layered hexagonal (held flat) AlN with Zn on 2.08% of the cation sites and O on 2.08% of the anion sites, stress-free, one quasi-random Al47ZnN47O cell by r2SCAN+rVV10 (remark: not checked against measurements) -> lattice parameter a 3.292 Å, unit-cell parameter c 4.143 Å
aluminium nitride(01-12) surface (P6_3mc), wurtzite structure, 18.3 Å slab, relaxed in the 1×1 cell, a corrugated cut whose sides interlock by 0.61 Å, with N outermost on both sides, on one of the slab's two faces, for the Al atom 0.49 Å below the outermost atom by DFT (r2SCAN) (remark: may depend on the slab's thickness) -> vertical shift from the bulk lattice site (positive towards the vacuum) -0.07 Å, displacement parallel to the surface from the ideal bulk site 0.29 Å, Bader effective charge Q 2.39 e, closest Al-N contact 1.837 Å, atomic moment μ_at 0.02 μB
amorphous SiO2 with 4.1 OH per nm², Mo(CO)6 adsorbed on a full inhibitor layer of CF3COOH (bound by CF3COOH + OH* → C2O2F3* + H2O; 3.4 per nm²), less one molecule per cell,, 1.45 nm² cell by r2SCAN+rVV10 (remark: one patch of a glass that a learned potential made; the slab has a lower form) -> smallest adsorbate–substrate O–O separation 2.81 Å, precursor Mo height above the top non-hydrogen atom of the undisturbed layer -0.6 Å, net Bader charge of the adsorbed molecule 0.00 e
reaction CCHCHCHCHC* + O* → CCHCHCCHC* + OH* on the Ru(0001) surface by RPBE//rev-vdW-DF2 (remark: not checked against measurements) -> Δ_rE for separately adsorbed species 0.48 eV
adsorbed H2Se on bare Mo(110), coverage 0.89 per nm², intact by RPBE (remark: at best metastable, as a reacted form is lower in r2SCAN+rVV10) -> shortest bond length between an Se atom of the adsorbate and an Mo atom of the surface 2.63 Å
tungstenite (tungsten(IV) sulfide) (P6_3/mmc), pair made of a C atom occupying a S lattice site and a W monovacancy, 2H polytype, at the measured lattice, charge 0, atom: C with 3 S at 1.79 to 1.81 Å and 2 W at 2.21 to 2.62 Å, part of the defect by HSE06 ΔSCF on r2SCAN geometries (remark: such values missed their lab check) -> ΔE_B(C 1s) relative to C_S (q = -2) 5.17 eV
polar o-phase (Pca21) HfO2 (100) film with 6 layers of metal ions and vacuum on both sides, polar axis c, with 2 H2O taken up on each face per 25 Å² cell by one-shot HSE06 on r2SCAN+rVV10 orbitals and geometries (remark: the same calculation in r2SCAN+rVV10 missed its lab check) -> surface energy per unit area (mean of both faces, relative to the crystal and free H2O at 0 K) 0.03 J/m2, mean H2O uptake energy per molecule, relative to the adsorbate-free film (negative if downhill) -1.187 eV
In-Ga-Zn oxide (amorphous, 10:1:1 metal atomic ratio), In atom (bonded to 6 O; 3.66 Å from the defect) at an O vacancy holding one H (charge -1; as H on metal; the missing O was bonded to 4 In; nearest metals In at 2.2 Å, In at 2.2 Å, In at 2.2 Å, In at 2.3 Å and In at 3.6 Å) by DFT (r2SCAN) (remark: such values missed their lab check, which had only other elements; a learned potential made the glass; it may ionize in a larger cell; metals trap two of the electrons, and in HSE06 such forms are almost never as stable as charge +1) -> ¹¹⁵In quadrupolar coupling constant C_Q 156 MHz, EFG tensor asymmetry 0.30
2×1-reconstructed Si(100) with both atoms of each dimer terminated by one H apiece, reaction BuSH → SBu* + H* (by S-H scission, opening one of the surface's Si-Si bonds; BuSH = butanethiol), 1.18 nm² cell by ωB97M-V//r2SCAN+rVV10 (remark: not checked against measurements) -> reaction energy with the products still adsorbed, referenced to the separated reactants -0.95 eV
InGaZnO4 in a low-density amorphous state at 5.53 g/cm³, O atom (bonded to 2 In and 1 Ga at 1.83 to 2.13 Å), defect-free, quenched sample 2 by DFT (r2SCAN) (remark: such values missed their lab check; a learned potential made the glass) -> ¹⁷O quadrupolar coupling constant C_Q 4.36 MHz, EFG tensor asymmetry 0.23
CH on the (111) surface of copper by rev-vdW-DF2 -> closest C(ads)–Cu(surf) contact 1.90 Å, C–H bond distance in the adsorbate 1.10 Å
In-Ga-Zn oxide (amorphous, 1:4:1 metal atomic ratio), O atom (bonded to 2 In and 2 Ga; 3.52 Å from the defect) at interstitial H (charge +1; as a hydroxyl; nearest metals Ga at 2.4 Å, Ga at 2.5 Å, Ga at 2.6 Å, Ga at 2.6 Å and In at 2.7 Å) by DFT (r2SCAN) (remark: such values missed their lab check; a learned potential made the glass) -> ¹⁷O quadrupolar coupling constant C_Q 2.12 MHz, EFG tensor asymmetry 0.72
beta-trisilicon tetranitride (P6_3/m), Ag at an interstitial site, in the lowest form on its migration path by hybrid DFT (HSE06) (remark: not checked against measurements) -> minimum principal component of the elastic dipole tensor, charge state +1, Fermi level at the valence band maximum (positive for expansion) 1.6 eV, elastic dipole P_mid (intermediate eigenvalue, positive for outward expansion of the crystal), charge +1, E_F = VBM 8.7 eV, elastic dipole tensor, max. principal value (q = +1, E_F at VBM, > 0 for expansion) 8.7 eV
amorphous Ga2O3, O atom (bonded to 3 Ga at 1.83 to 1.90 Å) (the lower in coupling of 2 such), defect-free, quenched sample 4 by HSE06 on r2SCAN geometries (remark: such values missed their lab check; a learned potential made the glass) -> ¹⁷O quadrupolar coupling constant C_Q 5.12 MHz
tungstic oxide (P2_1/c), Pb atom occupying a W lattice site by DD-RSH-CAM (remark: this charge state isn't settled) -> r_min(Pb–O), charge state q = -3 2.01 Å, off-centre displacement of the Pb atom at charge -3 0.12 Å
Co at the Mo/β-Si3N4 coincidence phase boundary, (110) plane of Mo against (0001) plane of β-Si3N4, one solute atom per 1.05 nm², matched at 15:2 surface cells, rotated by 19.5°, Si3N4 strained by 3.6% and 1.5% by DFT-PBEsol (remark: the same calculation in r2SCAN missed its lab check; an idealized interface, with no sites tried inside the Si3N4) -> Rice-Wang change in work of separation per solute atom, solute on the Mo fracture surface (negative if embrittling) 1.02 eV
short-circuited Al(001)/KNbO3(001)/Al(001) capacitor with a tetragonal P4mm film, 16 cation planes thick, ending in NbO2 below and KO above, fcc Al strained to fit the film, abrupt single-domain model, polarized toward the top interface, planes counted from the interface that the polarization points away from by r2SCAN+rVV10 (remark: not checked against measurements; an electrode reconstructed) -> out-of-plane polar cation–anion displacement δ_z in cation plane 7 0.15 Å, out-of-plane polar cation–anion displacement δ_z in cation plane 8 0.08 Å, out-of-plane polar cation–anion displacement δ_z in cation plane 9 0.12 Å, out-of-plane polar cation–anion displacement δ_z in cation plane 10 0.07 Å, out-of-plane polar cation–anion displacement δ_z in cation plane 11 0.08 Å, out-of-plane polar cation–anion displacement δ_z in cation plane 12 0.04 Å
amorphous In-Ga-Zn oxide (In:Ga:Zn = 1:3:2), In atom (bonded to 6 O; 2.85 Å from the defect) at interstitial H (charge -1; as a hydroxyl; nearest metals Zn at 2.5 Å, In at 2.7 Å, Ga at 2.8 Å, In at 2.8 Å and In at 3.0 Å) by DFT (r2SCAN) (remark: such values missed their lab check, which had only other elements; a learned potential made the glass; metals trap two of the electrons, and in HSE06 such forms are almost never as stable as charge +1; includes a lasting rearrangement of the glass) -> ¹¹⁵In quadrupolar coupling constant C_Q 115 MHz, EFG tensor asymmetry 0.69
Al (Fm-3m), in tension along [100], other stresses relaxed by DFT (r2SCAN) -> ε_trans along [010] at ε_axial = +1% -0.3 %, ε_trans along [010] at ε_axial = +2.5% -0.7 %, ε_trans along [010] at ε_axial = +5% -1.4 %, ε_trans along [010] at ε_axial = +7.5% -1.9 %, ε_trans along [010] at ε_axial = +10% -2.3 %, ε_trans along [010] at ε_axial = +12.5% -2.7 %
CH2N adsorbed on Al/Co-terminated CoAl(110) by RPBE//rev-vdW-DF2 (remark: the same calculation in rev-vdW-DF2 missed its lab check) -> energy of formation from CH4(g), NH3(g) and H2(g) 1.38 eV
α-quartz germanium oxide, oxygen divacancy, in its lowest form at each charge by hybrid DFT (HSE06) (remark: its two charges lie on unlike sites or axes; not checked against measurements) -> ε(0/−) − E_v 5.18 eV, pressure coefficient of ε(0/-1) − E_V 81 meV/GPa, pressure derivative of the (0/-1) level depth below the conduction-band minimum -25 meV/GPa
clean Pt(111) surface, reaction Ru(tmm)(CO)3 → C7H5O3Ru* + H* (by C-H scission; Ru(tmm)(CO)3 = tricarbonyl(trimethylenemethane)ruthenium) at a full inhibitor layer of (dimethylamino)trimethylsilane (bound by SiMe3(NMe2) → SiC5H14N* + ½ H2; 1.8 per nm²), 1.67 nm² cell, gas at 10 Pa by transition-state theory on optB88-vdW//r2SCAN+rVV10 (remark: not checked against measurements; other bonds change too; the inhibitors move aside, over an unknown barrier; with estimated vibrations) -> log10(r_net / s⁻¹) per site at 150 °C, competing reactions neglected -14.9, log10(r_net / s⁻¹) per site at 250 °C, competing reactions neglected -12.4, log10(r_net / s⁻¹) per site at 350 °C, competing reactions neglected -10.7
the fcc Rh(111) / 14.2 O atoms per nm² / fcc Rh(111) junction, listed from the bottom up, close-packed rows parallel, the two leads twinned by DFT (r2SCAN) (remark: an idealized interface; a lower structure may exist) -> average Bader charge of O atoms in the interlayer -0.82 e, smallest distance between an oxygen atom and any rhodium atom 1.96 Å
perovskite SrTiO3 with 1 Hf for Ti in 4 formula units, (111) film at -2% biaxial strain, space group P1, pseudocubic axes a ≤ b ≤ c by DFT (LDA) (remark: not checked against measurements; for one orientation of the dopants) -> lattice parameter a 3.853 Å, b-axis length 3.869 Å, c-axis length 3.895 Å, V_f.u. 57.99 Å³, average bond angle at the anions bridging octahedra 165.0 deg, max. cell-angle deviation from 90° 1.7 deg
CO⁺ formation by elimination of neutral IrBr(CO)2 from gas-phase IrBr(CO)3⁺ by ωB97M-V//ωB97X-D3(BJ) (remark: not checked against measurements) -> reaction energy for dissociation at 0 K 6.92 eV
EtI adsorbed on W(110), with half a layer of O in threefold hollows (2×1), coverage 0.88 per nm², intact by rev-vdW-DF2 -> shortest bond length between an I atom of the adsorbate and an W atom of the surface 2.92 Å
oxygen vacancy near the GeO2/Ge(001) interface, 0.6 Å into the amorphous GeO2 from interface 1, total charge +1, reaction: among the atoms of Ge-H-Ge, a step that breaks Ge-H and forms Ge-Ge and O-H by DFT (r2SCAN) (remark: one path at one site in one model; a more direct path may be much lower; may include a change elsewhere in the stack; more than one step, with one saddle converged; the products have a lower arrangement; only H's modes are counted; not checked against measurements) -> forward-barrier shift from zero-point motion with hydrogen -0.077 eV, ΔE_ZPE‡ (forward, D) -0.054 eV, ZPE(transition state) − ZPE(final state) for hydrogen -0.168 eV, zero-point energy correction to the reverse barrier for deuterium -0.119 eV, zero-point energy of the products minus that of the reactants, with hydrogen 0.091 eV, difference in zero-point energy between products and reactants, with deuterium 0.064 eV
In-Ga-Zn oxide (amorphous, 5:1:3 metal atomic ratio), O atom (bonded to 2 In and 1 Zn; to 2 In and 2 Zn without the defect; 1.71 Å from the defect) at an O vacancy holding two H (charge +2; as one H on metal and a hydroxyl; the missing O was bonded to 3 In and 1 Zn; nearest metals In at 2.1 Å, In at 2.1 Å, In at 2.6 Å, Zn at 2.7 Å and In at 3.6 Å) by HSE06 on r2SCAN geometries (remark: such values missed their lab check; a learned potential made the glass; includes a lasting rearrangement of the glass) -> ¹⁷O quadrupolar coupling constant C_Q 3.56 MHz
wurtzite ZnO (P63mc), Mg on Zn's site next to a vacancy of Zn, charge +1, spin 3/2, about Cs symmetry, nucleus: O with 3 Zn at 2.01 to 2.02 Å, 3.63 Å from the atom with the most spin by hybrid DFT (HSE06) -> atomic p spin population ρ_p (PAW sphere) 0.670 electrons
2×1-reconstructed clean Ge(001) surface at −3.0% biaxial in-plane strain, reaction SiH2Cl2(g) → SiH2Cl* + Cl* (dissociative adsorption; the two halves go to facing atoms of two dimer rows) at whichever two nearby dimer atoms give the lowest path (bare Ge and bare Ge), 2.41 nm² cell by r2SCAN+rVV10 -> ZPE(adsorbed state before reaction) − ZPE(separated reactants) 0.01 eV, ΔE_ZPE of the product state, referenced to the separated reactants 0.01 eV
In-Ga-Zn oxide (amorphous, 4:1:1 metal atomic ratio), In atom (with a share of the trapped electrons; neighbours O at 2.09, 2.09 and 2.11 Å; nearest metal Ga at 2.61 Å; 2.21 Å from the defect) at an O vacancy holding one H (charge -1; as H on metal; the missing O was bonded to 3 In and 1 Ga; nearest metals In at 2.2 Å, In at 2.2 Å, Ga at 2.6 Å, In at 2.9 Å and In at 3.0 Å) by HSE06 on r2SCAN geometries (remark: such values missed their lab check, which had only other elements; a learned potential made the glass; metals trap two of the electrons, and in HSE06 such forms are almost never as stable as charge +1; includes a lasting rearrangement of the glass) -> ¹¹⁵In quadrupolar coupling constant C_Q 181 MHz, EFG tensor asymmetry 0.65
dissociative ionization of gaseous Te(NCO)2 by electron impact to give Te(NCO) + NCO⁺ + 2 e⁻ by PBE0-D3(BJ)//ωB97X-D3(BJ) (remark: not checked against measurements) -> thermochemical threshold at 0 K 14.22 eV